Computed values

Within r2SCAN+D3(BJ), AgCl₃Li₂ (Immm) ((100) biaxial strain, ε = +2.4%) is found to have an electron effective mass of 0.47 m_0.
Within WC, HfIr₃ (Pm-3m) is found to have a DOS within ~0.2 eV of EF of 0.722 states/eV per atom and an average band velocity magnitude at EF of 4.829 10⁵ m/s.
MoN₅Ta₂W₂ (P3m1) was studied in PET-MAD-S 1.6 (machine-learned potential), where its wavenumber of the lowest-lying optical phonon at the Brillouin zone centre (negative if imaginary) equals 48.93 cm^-1.
InNbS₂Se₂ (Pm) (+1.5% uniaxial deformation along [001], cell otherwise fixed) was studied in PBE+D3(BJ), where its mean nearest-neighbor separation equals 2.523 Å, its shortest center-to-vertex distance in the Se coordination polyhedron equals 2.648 Å and its maximum distance from Se to its first-shell neighbors equals 2.742 Å.
Within DFT (PBE), NbP₂Ta (Imm2) (remark: without LO-TO splitting) is found to have a highest Γ-point phonon frequency of 391 cm^-1.
Within PET-OMat-S (machine-learned potential), pyrochlore Dy₂Hf₂O₇ is found to have a mean atomic volume of 13.1 Å3/atom.
Al₃Co₆TaTi₂ (Pmm2) was studied in MACE-MPA-0 (machine-learned potential), where its wavenumber of the lowest-lying optical phonon at the Brillouin zone centre (negative if imaginary) equals 73.64 cm^-1.
Within DFT (PBEsol), BiO₆Pb₂Ta (Amm2) is found to have a directional harmonic mean hole mass ⟨1/mh*⟩⁻¹ of 0.593 m_0.
AsNb₂P (Imm2) ((001) biaxial strain, ε = +1.6%) was studied in DFT (PBEsol), where its calculated band gap equals 0.00 eV.
RbAsF6 (R-3) was studied in r2SCAN meta-GGA, where its calculated minimum vertical band gap equals 6.647 eV.
Co₂CuRu (Imm2) (-4.5% uniaxial deformation along [010], cell otherwise fixed) was studied in SevenNet-0 (machine-learned potential), where its strain energy equals 22.25 meV per atom and its σ (uniaxial, tension positive) equals -14.15 GPa.
Within DFT (PBEsol), NiSc (Pm-3m) (+3% biaxial strain in the (001) plane) is found to have a wavenumber of the lowest-lying optical phonon at the Brillouin zone centre (negative if imaginary) of 184.9 cm^-1.